optPBE-vdW run on AlBrI2 (Cm), neutral Al vacancy, 36-atom cell (remark: doubtful) finished: total spin moment per cell = 0.217 μ_B, highest spin magnetic moment among all atomic sites = 0.030 μ_B
r2SCAN run on Hf3TiN4 (#12), C atom occupying a N lattice site (C_N) (site 1 of 5), site fraction 1/24 finished: substitution energy = 1.29 eV